| Compound | Space group | System | Method | Result |
|---|---|---|---|---|
| Zn4S2SeTe | Pmm2 | -3% biaxial strain in the (010) plane | MACE-MPA-0 (machine-learned potential) | strain energy per atom 13.73 meV atom⁻¹; average of the two in-plane principal stresses (tension taken as positive) -3.174 GPa |
| PbS$_{2}$ | #140 | (100) biaxial strain, ε = -1% | r²SCAN | strain energy per atom 1.052 meV atom⁻¹; average of the two in-plane principal stresses (tension taken as positive) -0.684 GPa |
| Pt$_{3}$Ge$_{2}$ | #63 | uniaxial strain ∥ [010]: +2.4% | SevenNet-0 (machine-learned potential) | strain energy per atom 2.965 meV atom⁻¹; uniaxial stress σ (positive in tension) 2.365 GPa |
| MgSnSi2O7 | C2 | +1.12% shear strain between [001] and [010] | rigid-ion Morse (force field) | strain energy per atom 0.339 meV atom⁻¹; shearing stress 0.976 GPa |